Relaxed structures from a DFT study of one triplet O2 molecule in amorphous GeO2

They can include metastable forms, forms that only their symmetry keeps from distorting, and reference structures, such as a clean host or a free molecule. Many lattices were held, and may come from another functional. Learned potentials proposed many of the starting structures, and made any amorphous part.

A cell of the film with one added O2 (36 Ge and 74 O atoms, net moment 2 μB), relaxed in r2SCAN+rVV10:
110
Lattice="12.3282 -0.2045 -0.2751 -0.2056 11.8077 -0.1257 -0.2774 -0.1251 11.403" pbc="T T T"
O 7.525 10.111 -0.05
O 10.751 0.064 0.084
O 0.96 1.56 0.234
O 3.453 6.51 0.193
O 7.399 1.302 0.443
O 5.721 8.027 0.352
Ge 7.397 8.458 0.581
Ge 10.077 4.526 0.685
O 11.222 3.213 0.768
O 0.742 10.686 0.86
Ge 1.332 9.064 0.951
O 4.694 2.956 1.117
O 0.792 5.728 1.111
Ge 4.2 7.773 1.184
O 8.569 3.857 1.307
O 3.057 9.124 1.319
Ge 0.264 2.472 1.579
O 10.474 5.99 1.618
Ge 10.52 0.229 1.841
Ge 8.043 2.242 1.778
Ge 12.146 6.406 2.007
O 0.32 8.291 2.201
O 7.983 8.336 2.2
O 10.375 10.367 2.224
O 11.962 1.059 2.427
O 1.554 3.297 2.364
O 9.203 1.155 2.5
O 4.808 0.339 2.579
Ge 5.085 2.092 2.602
O 4.711 7.515 2.84
O 3.029 5.469 2.92
O 6.777 2.425 2.965
Ge 1.631 4.626 3.518
Ge 8.916 7.871 3.601
O 0.261 5.714 3.737
O 5.942 9.919 3.702
O 5.759 5.029 3.751
O 10.628 8.207 3.777
Ge 11.083 9.931 3.766
O 4.13 2.791 3.883
Ge 4.359 6.126 3.851
O 8.6 6.165 3.886
Ge 4.735 11.169 3.911
O 0.478 10.138 4.279
O 3.254 10.334 4.347
O 1.958 0.926 4.527
Ge 7.104 5.7 4.663
O 10.321 11.191 4.749
O 8.287 8.912 4.893
Ge 2.843 2.369 4.994
Ge 6.543 8.933 5.028
Ge 1.782 11.076 4.953
O 1.837 3.796 5.061
O 6.184 7.191 5.081
O 5.515 0.446 5.298
O 3.587 6.409 5.414
O 7.597 4.629 5.948
O 11.129 6.13 6.074
Ge 10.769 -0.173 6.542
O 5.871 9.606 6.5
O 3.531 2.08 6.58
O 1.762 10.892 6.704
Ge 5.058 1.221 6.789
O -0.111 5.992 6.796
O -0.042 0.955 6.853
O 4.933 4.426 6.907
Ge 4.156 5.992 7.02
O 9.529 0.906 7.19
O 6.486 2.183 7.185
Ge 6.574 3.946 7.22
O 10.513 10.061 7.201
O 3.287 8.543 7.303
Ge 4.994 8.727 7.747
O 1.187 3.41 7.813
O 9.853 3.774 7.802
O 5.381 7.016 7.788
Ge 1.971 9.556 7.835
O 4.595 0.082 8.043
O 2.795 5.76 8.072
O 0.454 8.736 8.113
Ge 0.572 1.826 8.252
O 9.126 6.576 8.293
Ge 9.903 2.119 8.415
Ge 11.456 9.457 8.546
O 7.274 4.511 8.722
O 7.937 9.152 8.676
Ge 8.986 4.909 8.841
Ge 2.172 4.359 8.906
O 1.943 1.172 9.068
O 11.509 1.809 9.062
O 7.203 0.003 9.239
Ge 3.311 0.12 9.257
O 5.254 9.532 9.275
O 2.51 10.298 9.339
Ge 8.908 7.891 9.428
Ge 6.86 10.165 9.644
O -0.256 11.136 9.563
O 10.515 8.569 9.718
O 8.767 2.218 9.757
O 5.837 2.572 9.876
O 3.34 3.593 9.967
O 1.017 5.155 9.957
Ge 7.208 1.505 10.131
O 9.682 4.964 10.444
O 3.97 0.721 10.76
Ge 4.341 2.448 10.819
O 8.134 7.348 10.915
O 0.885 7.93 10.908
Ge 1.46 6.272 11.199
Ge -0.142 -0.095 11.335

A cell of the film with one added O2 (36 Ge and 74 O atoms, net moment 2 μB), relaxed in r2SCAN+rVV10:
110
Lattice="12.3282 -0.2045 -0.2751 -0.2056 11.8077 -0.1257 -0.2774 -0.1251 11.403" pbc="T T T"
O 6.345 5.163 -0.125
O 7.613 10.189 -0.109
O 10.773 0.05 0.083
O 0.989 1.537 0.249
O 3.508 6.59 0.183
O 7.315 1.358 0.393
O 5.682 8.313 0.404
O 11.345 3.295 0.555
Ge 7.401 8.565 0.571
Ge 10.096 4.504 0.684
O 0.754 10.711 0.923
O 6.507 5.61 1.004
Ge 1.317 9.08 1.023
O 4.678 2.925 1.109
O 0.874 5.775 1.146
Ge 4.217 7.836 1.228
O 8.694 3.752 1.431
Ge 0.26 2.496 1.54
O 3.023 9.123 1.462
O 10.502 5.967 1.609
Ge 10.524 0.195 1.838
Ge 8.029 2.163 1.777
O 0.269 8.302 2.234
O 8.057 8.442 2.163
O 10.479 10.347 2.228
Ge -0.167 6.604 2.297
O 11.859 1.182 2.428
O 1.545 3.29 2.366
O 9.088 0.954 2.455
O 4.79 0.301 2.57
Ge 5.069 2.053 2.588
O 4.784 7.463 2.84
O 3.031 5.46 2.924
O 6.76 2.387 2.953
Ge 1.632 4.613 3.522
Ge 8.904 7.894 3.586
O 5.923 9.886 3.697
O 5.748 4.987 3.793
O 0.261 5.698 3.751
O 8.562 6.183 3.808
O 10.614 8.197 3.826
Ge 11.104 9.907 3.8
O 4.112 2.757 3.864
Ge 4.361 6.099 3.859
Ge 4.726 11.145 3.91
O 0.492 10.095 4.348
O 3.256 10.314 4.388
O 1.941 0.9 4.545
Ge 7.111 5.691 4.648
O 10.33 11.18 4.76
O 8.27 8.911 4.893
Ge 2.838 2.345 4.992
Ge 6.528 8.914 5.032
Ge 1.789 11.058 4.997
O 1.844 3.781 5.064
O 6.194 7.168 5.107
O 5.516 0.432 5.282
O 3.59 6.422 5.414
O 7.638 4.618 5.92
O 5.853 9.592 6.497
Ge 10.779 -0.173 6.552
O 3.536 2.064 6.576
O 1.774 10.876 6.747
Ge 5.063 1.202 6.777
O 4.95 4.423 6.848
O -0.029 0.95 6.86
Ge 4.169 5.984 7.012
O 6.496 2.169 7.14
O 9.541 0.917 7.189
Ge 6.584 3.93 7.164
O 10.532 10.068 7.223
O 3.292 8.512 7.328
O 5.39 6.998 7.803
Ge 5.002 8.71 7.761
O 1.153 3.421 7.859
O 9.893 3.78 7.85
Ge 1.976 9.521 7.86
O 4.604 0.063 8.034
O 2.817 5.734 8.069
O 0.456 8.703 8.129
Ge 0.578 1.814 8.267
O 9.108 6.567 8.289
Ge 9.912 2.113 8.434
O 7.968 9.169 8.622
Ge 11.465 9.435 8.563
O 7.261 4.478 8.681
Ge 8.96 4.903 8.844
Ge 2.159 4.37 8.932
O 1.964 1.16 9.053
O 11.51 1.756 9.08
O 7.217 0.028 9.175
Ge 3.321 0.092 9.25
O 5.293 9.536 9.27
Ge 8.892 7.893 9.413
O 2.532 10.269 9.355
Ge 6.901 10.193 9.59
O -0.209 11.091 9.591
O 10.507 8.547 9.722
O 8.753 2.225 9.759
O 5.769 2.539 9.79
O 3.282 3.594 10.033
O 1.034 5.235 9.962
Ge 7.174 1.524 10.078
O 9.514 5.006 10.495
O 3.962 0.695 10.759
Ge 4.316 2.424 10.81
O 8.05 7.394 10.879
O 0.908 7.981 10.952
Ge 1.507 6.327 11.215
Ge -0.118 -0.111 11.349

A cell of the film with one added O2 (36 Ge and 74 O atoms, net moment 2 μB), relaxed in r2SCAN+rVV10:
110
Lattice="12.3282 -0.2045 -0.2751 -0.2056 11.8077 -0.1257 -0.2774 -0.1251 11.403" pbc="T T T"
O 7.562 10.083 -0.062
O 10.768 0.015 0.11
O 3.462 6.473 0.215
O 0.979 1.512 0.272
O 5.724 8.017 0.354
O 7.388 1.265 0.455
Ge 7.405 8.432 0.565
Ge 10.074 4.491 0.707
O 11.224 3.179 0.774
O 0.746 10.644 0.899
Ge 1.344 9.025 0.985
O 4.711 2.929 1.134
O 0.789 5.692 1.125
Ge 4.213 7.741 1.196
O 8.563 3.824 1.324
O 3.073 9.093 1.333
Ge 0.267 2.441 1.596
O 10.477 5.956 1.638
Ge 8.034 2.206 1.788
Ge 10.534 0.197 1.866
Ge 12.152 6.367 2.03
O 0.336 8.249 2.234
O 7.998 8.305 2.181
O 10.36 10.344 2.279
O 1.557 3.271 2.371
O 11.969 1.033 2.453
O 9.217 1.139 2.494
O 4.792 0.298 2.564
Ge 5.071 2.05 2.62
O 4.728 7.47 2.848
O 3.013 5.448 2.945
O 6.767 2.377 2.978
Ge 1.625 4.585 3.543
Ge 8.916 7.825 3.585
O 5.927 9.9 3.712
O 5.753 4.985 3.762
O 0.252 5.67 3.761
O 10.623 8.165 3.798
Ge 11.072 9.891 3.815
O 4.104 2.764 3.887
Ge 4.357 6.088 3.863
O 8.592 6.12 3.865
Ge 4.666 11.103 3.883
O 0.463 10.076 4.334
O 3.2 10.226 4.272
O 1.981 0.863 4.553
Ge 7.104 5.66 4.661
O 10.367 11.174 4.808
O 8.283 8.867 4.872
O 8.028 0.676 4.964
Ge 2.84 2.322 5.021
Ge 6.541 8.9 5.023
Ge 1.787 11.008 4.967
O 1.818 3.741 5.076
O 6.192 7.153 5.087
O 5.259 0.436 5.283
O 3.601 6.374 5.433
O 7.652 11.537 5.595
O 7.615 4.58 5.935
O 5.863 9.558 6.499
Ge 10.829 -0.223 6.61
O 3.49 2.095 6.638
O 1.83 10.833 6.718
Ge 4.999 1.2 6.821
O 0.019 0.898 6.915
O 4.956 4.386 6.901
Ge 4.182 5.951 7.033
O 6.469 2.125 7.143
Ge 6.593 3.888 7.202
O 10.567 9.991 7.222
O 9.622 0.856 7.311
O 3.32 8.475 7.345
O 1.205 3.379 7.847
O 5.422 6.96 7.803
Ge 5.031 8.67 7.767
O 9.903 3.732 7.852
Ge 2.012 9.502 7.861
O 4.609 0.057 8.089
O 2.829 5.723 8.097
O 0.497 8.678 8.143
Ge 0.618 1.793 8.304
O 9.134 6.527 8.287
Ge 9.972 2.095 8.507
Ge 11.497 9.39 8.579
O 7.298 4.435 8.709
O 7.985 9.13 8.66
Ge 2.198 4.328 8.932
Ge 8.999 4.867 8.858
O 1.977 1.13 9.127
O 11.579 1.791 9.143
O 7.246 -0.019 9.235
Ge 3.335 0.067 9.313
O 5.302 9.497 9.279
Ge 8.927 7.848 9.419
O 2.537 10.243 9.372
Ge 6.908 10.142 9.63
O -0.237 11.082 9.594
O 10.54 8.499 9.735
O 8.8 2.191 9.82
O 5.849 2.524 9.875
O 3.362 3.553 9.99
O 1.038 5.125 9.975
Ge 7.23 1.473 10.146
O 9.669 4.944 10.471
O 4.001 0.675 10.808
Ge 4.362 2.407 10.84
O 8.119 7.31 10.889
O 0.895 7.897 10.938
Ge 1.468 6.238 11.224
Ge -0.33 11.669 11.238

A cell of the film with one added O2 (36 Ge and 74 O atoms, net moment 2 μB), relaxed in r2SCAN+rVV10:
110
Lattice="12.3282 -0.2045 -0.2751 -0.2056 11.8077 -0.1257 -0.2774 -0.1251 11.403" pbc="T T T"
O 7.386 10.166 -0.182
Ge 1.865 6.575 -0.095
Ge 0.186 0.019 0.106
O 10.791 0.06 0.195
O 1.002 1.555 0.365
O 3.559 6.699 0.411
Ge 7.478 8.493 0.368
O 7.265 1.38 0.453
O 11.338 3.349 0.517
Ge 10.051 4.522 0.688
O 5.868 8.02 0.804
O 4.728 3.066 1.163
O 0.903 5.813 1.153
Ge 1.352 9.154 1.218
O 0.767 10.777 1.162
Ge 4.264 7.944 1.449
O 8.811 8.134 1.433
O 8.653 3.773 1.46
Ge 0.227 2.566 1.585
O 10.536 5.956 1.62
O 3.08 9.231 1.633
Ge 7.964 2.192 1.839
Ge 10.499 0.267 1.941
Ge -0.146 6.607 2.313
O 1.521 3.351 2.409
O 0.298 8.308 2.379
O 10.441 10.434 2.367
O 9.042 1.004 2.518
O 11.795 1.314 2.509
O 4.428 0.521 2.55
Ge 4.982 2.189 2.663
O 6.702 2.343 3.04
O 3.016 5.512 2.974
O 4.719 7.539 3.171
Ge 8.865 7.809 3.154
O 5.458 9.968 3.237
O 5.793 4.93 3.528
O 8.55 6.11 3.513
Ge 1.618 4.65 3.587
O 7.624 8.872 3.732
O 0.245 5.726 3.785
Ge 4.408 11.224 3.783
O 4.04 2.913 3.955
Ge 4.394 5.928 3.955
O 10.367 8.265 3.963
Ge 10.911 9.951 3.975
Ge 5.984 8.619 4.305
O 2.97 10.373 4.317
Ge 7.183 5.564 4.446
O 0.276 10.136 4.641
O 1.837 0.98 4.687
O 10.185 11.254 4.931
Ge 2.781 2.407 5.083
O 1.777 3.837 5.14
O 6.271 6.953 5.078
Ge 1.621 11.125 5.131
O 5.294 0.43 5.19
O 3.615 6.289 5.483
O 7.781 4.414 5.629
O 5.507 9.361 5.866
O 8.52 8.762 6.223
O 8.172 9.934 6.166
O 3.531 2.152 6.649
O 5.16 4.378 6.611
Ge 10.8 -0.142 6.705
Ge 5.031 1.21 6.726
O 1.811 10.919 6.87
O -0.028 1.018 6.955
O 6.542 2.072 7.04
Ge 6.768 3.816 6.952
Ge 4.348 5.863 7.023
O 3.287 8.459 7.318
O 10.771 10.076 7.301
O 9.559 0.891 7.417
Ge 5.044 8.665 7.408
O 5.507 6.994 7.702
Ge 2.073 9.529 7.936
O 4.629 0.106 8.022
O 1.143 3.472 8.003
O 10.036 3.769 7.985
O 3.099 5.601 8.175
O 9.181 6.567 8.172
O 0.591 8.674 8.283
Ge 0.611 1.842 8.377
O 7.366 4.422 8.476
Ge 9.969 2.12 8.616
Ge 11.588 9.393 8.694
O 8.338 9.485 8.7
Ge 9.012 4.937 8.828
O 5.495 9.529 8.856
Ge 2.201 4.405 9.038
O 1.993 1.152 9.132
O 7.17 0.135 9.204
O 11.567 1.714 9.228
Ge 3.391 0.13 9.28
Ge 8.95 7.928 9.264
O 2.689 10.282 9.408
Ge 6.965 10.255 9.474
O 10.597 8.393 9.737
O -0.117 11.02 9.795
O 8.775 2.271 9.904
O 5.809 2.694 9.872
O 1.156 5.478 9.949
Ge 7.164 1.598 10.152
O 3.168 3.573 10.228
O 7.702 7.398 10.381
O 9.391 5.089 10.531
O 4.073 0.747 10.771
Ge 4.356 2.486 10.887
O 0.989 8.111 11.112
